Crystal, Space group, Method, E_form [eV/atom]
ordered Ba0.5Sr0.5PbO3, No. 44, PBEsol, -1.8